Calculated properties

alpha-gallium nitride, V_N–In_Ga, charge +2, spin 1/2, about Cs symmetry, nucleus: Ga with 3 N at 1.88 to 1.89 Å, 3.32 Å from the atom with the most spin, mean of 2 alike
functional: DD-PBE0 on HSE06 geometries
CQ(⁶⁹Ga): 89.8 MHz
site spin magnetisation (Voronoi-cell integration): 0.116 electrons

ZB gallium arsenide, Sn_Ga–Cu_Ga, in its lowest form at each charge
functional: r2SCAN meta-GGA
Ω_rel at q = 0: 5.9 Å^3
biaxial strain coefficient of the defect formation energy ((001) plane, tensile positive), lowest value over all orientations, charge state 0: -66 meV/%
(dE_f/dε_∥)_max over orientations, (001) biaxial strain, tension positive, q = 0: -3 meV/%
lowest slope of formation energy vs. tensile strain among defect orientations, uniaxial stress along [110], charge 0: -38 meV/%
strain sensitivity of the defect formation energy under [110] uniaxial tensile stress, signed maximum over orientations (q = 0): 26 meV/%

bare Ru(0001), ordered monolayer of the amine C6H7N (R-NH2 → RNH2*, R = phenyl)
functional: r²SCAN+rVV10 on rev-vdW-DF2 geometries
remark: not checked against measurements; a small difference, which magnifies errors; at one density or more, not every molecule is bonded to the surface
ΔE per added molecule (3.97 → 4.54 molecules/nm², ΔE < 0 favorable): -0.2 eV

bare monoclinic WO3(001), reaction WF6 → WF5* + F* (dissociative adsorption), 1.08 nm² cell
functional: ωB97M-V//r²SCAN+rVV10
remark: r2SCAN+rVV10 missed its lab check on barriers
activation energy with respect to the adsorbed reactant: 0.52 eV
saddle-point energy relative to the separated reactants: -0.12 eV
activation energy of the reverse reaction: 0.34 eV
ΔE‡_overall, largest rise from any state to a subsequent one: 0.52 eV

perovskite BaTiO3:In,F (1 In_Ti + 1 F_O per 8 f.u.), lowest arrangement found, stress-free, space group P1, pseudocubic axes a ≤ b ≤ c
functional: DFT (PBEsol)
remark: not checked against measurements
lattice parameter a: 4.006 Å
lattice parameter b: 4.030 Å
c-axis lattice constant: 4.042 Å
cell volume per formula unit: 65.26 Å^3
average cation–anion–cation bond angle between linked octahedra: 172.6 deg
greatest deviation of any interaxial angle from 90°: 0.1 deg

EtOH adsorbed on bare Si(111), with adatoms and rest atoms (2×2), coverage 0.65 per nm², intact
functional: r²SCAN+rVV10
adsorbate net charge from Bader analysis: -0.02 e
vacuum level shift upon adsorption: -1.02 eV

single Zr atom on free-standing ML 1T-PtS2 with a top-bottom S vacancy pair at the shortest possible separation
functional: r²SCAN+rVV10
remark: this method missed its lab check; may not be converged; the empty opening is metastable
ETS (through-sheet penetration, free atom = 0): -7.24 eV
transition-state energy of through-layer migration, bulk zirconium as reference: -1.29 eV
relative energy of the pass-through transition state (zero: adatom on pristine sheet): -1.77 eV

reaction Al(iPr-amd)(C2H5)2* → Al(iPr-amd)(C2H5)* + C2H5* on Al/Cu-terminated η2-CuAl(001) (axes b < c < a), iPr-amd: N,N'-diisopropylacetamidinate
functional: rev-vdW-DF2
remark: the barrier may be too low, as DFT didn't follow the whole path
breaking Al-C bond distance at the TS: 2.81 Å
absolute value of the transition-state imaginary frequency, frozen slab: 47 cm-1
q_Bader(ads) at the TS: -0.50 e
zero-point energy correction to the forward activation energy: 0.04 eV

alpha-alumina (R-3c), Cu_i–La_Al, charge +3, spin 1, about C1 symmetry, nucleus: La with 9 O at 2.12 to 2.89 Å, part of the defect, 4.09 Å from the atom with the most spin
functional: HSE06 hybrid DFT
remark: hardly checked against measurements for such a metal; the isotropic part lacks core polarization
smallest-magnitude principal value of the HFC tensor A(¹³⁹La): 2.06 MHz
¹³⁹La A-tensor principal component (intermediate in magnitude): 2.18 MHz
largest-magnitude principal value of the HFC tensor A(¹³⁹La): 11.0 MHz

amorphous 1:1:2 indium-gallium-zinc oxide, Ga atom (bonded to 4 O; to 5 O without the defect; 3.18 Å from the defect) at interstitial H (charge -1; as H on metal; nearest metals Zn at 1.7 Å, Ga at 1.7 Å, Zn at 2.6 Å, Ga at 3.2 Å and In at 3.3 Å)
functional: LAK on r²SCAN geometries
remark: such values missed their lab check; a learned potential made the glass; usually not the lowest form at this charge; includes a lasting rearrangement of the glass
⁷¹Ga NMR quadrupolar coupling parameter C_Q: 15.7 MHz

α-quartz silica (P3221), Sn_Si–Al_Si, net spin 0 μB at charge -1 and 1 μB at charge -2
functional: HSE06 hybrid DFT
remark: the same atoms are lower as another defect; the pair isn't bound at some charges; such values missed their lab check
E_rel (q = -1, from the q = -2 geometry): 1.99 eV
Huang–Rhys factor in charge state -1, starting from the geometry of charge state -2: 85
effective vibrational quantum ħΩ at charge -1 along the generalized coordinate Q between charge states -1 and -2: 20 meV
effective vibrational quantum ħΩ at charge -2 along the generalized coordinate Q between charge states -1 and -2: 26 meV
emission linewidth at 0 K for hole capture by the -2 charge state: 0.64 eV

hydrogenated amorphous silicon carbonitride (SiCN:H) with 21% H (modelled as Si46N32C26H28), reaction Si-H + HBr → Si-Br + H2 of one molecule with one Si-H bond, at one 1.49 Å bond picked for a low product, with the attacked Si bonded to 1 H, 2 N and 1 C, and the leaving H to 1 Si
functional: transition-state theory on r²SCAN+rVV10
remark: not checked against measurements; the glass is a bond-switching model; no tunnelling or back reaction
log10 of the attempt frequency in s⁻¹ at 25 °C, including the zero-point energy factor: 12.7
log10 of the attempt frequency in s⁻¹ at 400 °C, including the zero-point energy factor: 12.5
log10 of the attempt frequency in s⁻¹ at 900 °C, including the zero-point energy factor: 12.5

amorphous 5:1:6 indium-gallium-zinc oxide, O atom (bonded to 3 In; 3.25 Å from the defect) at an O vacancy holding one H (charge -1; as H on metal; the missing O was bonded to 2 In and 1 Ga; nearest metals Ga at 1.6 Å, In at 1.7 Å, In at 2.4 Å, Zn at 3.3 Å and Zn at 3.7 Å)
functional: r2SCAN meta-GGA
remark: such values missed their lab check; a learned potential made the glass; it may ionize in a larger cell; metals trap two of the electrons, and in HSE06 such forms are almost never as stable as charge +1
C_Q(¹⁷O): 4.37 MHz
quadrupolar asymmetry parameter ηQ: 0.42

C interstitial near the Al2O3/4H-SiC(0001) interface, 0.6 Å into the amorphous Al2O3 from interface 2, the C face, (000-1), of 4H-SiC against Al2O3, bonded to 1 C + 1 O at charge +2, bonded to 1 Al + 1 C + 1 O at charge -4
functional: HISS
remark: one site in one model; a metastable level in HSE06; the glass itself may hold the carrier; includes a wider rearrangement of the stack; the same calculation in HSE06 missed its lab check
Fermi level above the 4H-SiC VBM at which charge states 0 and -1 have equal formation energy: 3.25 eV

amorphous 2:1:1 indium-gallium-zinc oxide, O atom (bonded to 3 In and 1 Zn; 3.87 Å from the defect) at an O vacancy with one H 2.2 Å away (charge -1; as H on metal; the missing O was bonded to 1 In and 2 Ga; the metals nearest to the vacant site are Ga at 1.0 Å, Ga at 1.8 Å, In at 2.7 Å, In at 3.0 Å and Zn at 3.4 Å)
functional: HSE06 on r²SCAN geometries
remark: such values missed their lab check; a learned potential made the glass; metals trap two of the electrons, and in HSE06 such forms are almost never as stable as charge +1
C_Q(¹⁷O): 3.14 MHz

rutile germanium dioxide, Fe_Ge, net spin 4 μB at charge 0 and 5 μB at charge -1, in a metastable form at charge 0
functional: DD-r²SCAN
remark: from an extrapolated curve; such barriers missed their lab check, and real ones can be far lower
classical barrier to hole trapping by the defect in charge state -1, from configuration-coordinate curves: 0.03 eV